DFT results

We ran r²SCAN on PrRhGe3 [I4mm] (remark: 4f levels left out) and found that its calculated energy gap is 0.00 eV.
When FePt5 [Cmmm] is calculated with r²SCAN+rVV10, the E_f is -0.22 eV atom⁻¹.
We ran r²SCAN+DMFT at 600 K with a fixed double counting on L21 Co2NbGa (double counting: fixed, kelvin: 600) and found that its share of the density of states projected onto magnetic ions at the poorer gap edge in dynamical mean-field theory (0 if there is no gap or a wide band sets it) is 0.00 %.
When Ba3Sc2O6 [I4/mmm] is calculated with the RPA on the volume (on r²SCAN's orbitals), the V_0 (RPA) is 16.70 Å^3/atom.
When Ba2NiZn [Amm2] is calculated with r²SCAN, the incompressibility is 11 GPa.
We ran r²SCAN+U on FeAsO3 [Pnma] and found that its spontaneous weak-ferromagnetic magnetisation μ_0M is 9.3 mT.
When ZrFe3 [P63/mmc] is calculated with r²SCAN, the mass density is 7.51 g/cm3, the energy relative to the most stable decomposition products is 24 meV per atom, the crystal binding energy relative to isolated atoms is 5.05 eV atom⁻¹ and the density of states at the Fermi energy is 0.50 per eV per atom.
We ran r²SCAN on the (112) surface plane of ZrMnPt6 [P4/mmm] and found that its E_surf is 1.92 J/m².
When Fe5Ni4 [I4/mmm] is calculated with r²SCAN, the maximum on-site magnetic moment is 3.00 Bohr magnetons, the saturation magnetisation μ_0M_s is 1.95 T, the Fermi-level spin polarization magnitude is 33 % and the energetic preference for ferromagnetism over the lowest-lying alternative ordering is 103 meV per magnetic atom.
When BN [F-43m] is calculated with derived from diffusion Monte Carlo on cohesion (with LDA's fixed nodes) and from the RPA on formation and cohesion (on r²SCAN's orbitals), the cohesive energy missed by the RPA is 0.33 eV atom⁻¹.
We ran diffusion Monte Carlo on cohesion (with LDA's fixed nodes, against r²SCAN+rVV10) on Y2NICl2 [C2/m] and found that its ΔE_coh (DMC − DFT) is -0.03 eV atom⁻¹.
We ran r²SCAN+DMFT at 600 K with a fixed double counting on Cu2MnSn [Fm-3m] and found that its share of the density of states projected onto magnetic ions at the poorer gap edge in dynamical mean-field theory (0 if there is no gap or a wide band sets it) is 0.00 % and its mean persistent Mn moment (DMFT) is 3.53 Bohr magnetons.
When ThTe2Br2 [C2/m] is calculated with r²SCAN+rVV10, the E_f is -1.43 eV atom⁻¹.
When CuGaSeS [I2_12_12_1] is calculated with AFQMC on cohesion (with the RPA's size correction), the E_coh (AFQMC) is 3.727 eV atom⁻¹ and the ratio of the correlation contribution to the total cohesive energy is 46 %.
When BaAl4Se7 [Pc] is calculated with diffusion Monte Carlo on cohesion (with LDA's fixed nodes), the diffusion Monte Carlo cohesive energy is 4.16 eV atom⁻¹.
When Cu3Be [P4/mmm] is calculated with r²SCAN, the atomic volume is 10.5 Å^3/atom.
When the (101) surface plane of titanyl sulfate [P2_12_12_1] is calculated with r²SCAN, the E_surf is 0.67 J/m².
We ran r²SCAN with the coupling to phonons on Ru3Al2Si [Cmmm] and found that its Sommerfeld constant γ from r2SCAN is 11.42 mJ/(mol K²).
We ran r²SCAN on Nd2ThSi4 [Immm] and found that its modulus of rigidity is 57 GPa and its modulus of elasticity is 142 GPa.
We ran r²SCAN on Co3Zn5 [Cmmm] and found that its atomic volume is 12.5 Å^3/atom.
We ran r²SCAN on the (201) surface plane of infinite-layer SrCuO2 [P4/mmm] and found that its E_surf is 1.14 J/m².
When FePSe [P2_1/c] is calculated with r²SCAN, the E_f is -0.39 eV atom⁻¹.
We ran PBEsol+DMFT at 600 K, paramagnetic on AlTi2O5 [Cmcm] and found that its m*/m_DFT from DMFT is 1.73, its γ per formula unit (DMFT) is 17.7 mJ/(mol K²), its maximum root-mean-square z component of the instantaneous local moment in DMFT is 1.25 Bohr magnetons, its largest long-time local moment (z component, paramagnetic DMFT) is 0.32 Bohr magnetons and its PM-phase electronic gap within DMFT is 0.0 eV.
We ran r²SCAN on the (102) surface plane of CoAlGe [Pnma] and found that its E_surf is 1.47 J/m².
We ran r²SCAN+rVV10 on K4BaSb2 [R-3m] and found that its modulus of rigidity is 9 GPa and its modulus of elasticity is 24 GPa.
We ran r²SCAN on CsNaZn3O4 [Cm] and found that its E_f is -1.54 eV atom⁻¹.
When MgZn2Se3 [Cmc2_1] is calculated with HSE, the E_f is -1.05 eV atom⁻¹.
We ran r²SCAN on the (01-12) surface plane of Rh2Ge3 [R-3c] and found that its E_surf is 0.84 J/m².
We ran r²SCAN on the (113) surface plane of Ta3NiB3 [Cmcm] (NM calculation) and found that its E_surf is 3.41 J/m².
We ran r²SCAN on SmHO [P4/nmm] and found that its atomic volume is 13.7 Å^3/atom.
We ran r²SCAN on Ca2ZrSi4O12 [P2_1/m] and found that its incompressibility is 93 GPa.
We ran HSE on BaAl2As2O7 [R32] and found that its calculated energy gap is 5.66 eV.